Calculated properties

Task: estimate the HSE06 hybrid DFT result for RePbO4I (space group Pmn2_1).
Answer: calculated band gap E_g 3.05 eV

Q: What does r2SCAN+rVV10 give for BiZr2Te (space group P2_1/c)?
A: The calculated band gap E_g is 0.00 eV.

Task: estimate the r2SCAN meta-GGA result for CuIrZr2 (space group Pmc2_1).
Answer: calculated band gap E_g 0.00 eV

Q: What does HSE06 hybrid DFT give for Ce2UN4 (space group Pbam)?
A: The calculated band gap E_g is 0.73 eV.

Q: What does HSE06 hybrid DFT give for OsIBr3 (space group Cc)?
A: The calculated band gap E_g is 0.92 eV.

Task: estimate the HSE06 hybrid DFT result for CuLiSe (space group Pnma).
Answer: calculated band gap E_g 1.74 eV

Q: What does HSE06 hybrid DFT give for ZnCoPuO6 (space group P-31c)?
A: The calculated band gap E_g is 2.35 eV.

Task: estimate the HSE06 hybrid DFT result for Ta2AlTe4 (space group P2_1/c).
Answer: calculated band gap E_g 0.00 eV